Computed values

Q: What does r2SCAN+rVV10 give for VAsO3 (R-3) (temperature: 300)?
A: The four-phonon (4ph) share of scattering among the phonons responsible for heat transport at 300 K from the Peierls–Boltzmann equation in r2SCAN is 4.0 % and the phonon mean free path at which the normalized cumulative κ_L reaches 0.5 (BTE with r2SCAN, T = 300 K) is 149.1 nm.

Q: What does r2SCAN give for Cr2ZrVO6 (R3) (temperature: 300)?
A: The four-phonon (4ph) share of scattering among the phonons responsible for heat transport at 300 K from the Peierls–Boltzmann equation in r2SCAN is 2.2 % and the phonon mean free path at which the normalized cumulative κ_L reaches 0.5 (BTE with r2SCAN, T = 300 K) is 94.6 nm.

Task: estimate the r2SCAN result for MoCsBr4 (P2_1/c) (temperature: 300).
Answer: four-phonon (4ph) share of scattering among the phonons responsible for heat transport at 300 K from the Peierls–Boltzmann equation in r2SCAN 21.3 % and phonon mean free path at which the normalized cumulative κ_L reaches 0.5 (BTE with r2SCAN, T = 300 K) 3.3 nm

Q: What does r2SCAN give for Mo3W2Mg3N10 (R3m) (temperature: 300)?
A: The four-phonon (4ph) share of scattering among the phonons responsible for heat transport at 300 K from the Peierls–Boltzmann equation in r2SCAN is 1.8 % and the phonon mean free path at which the normalized cumulative κ_L reaches 0.5 (BTE with r2SCAN, T = 300 K) is 102.7 nm.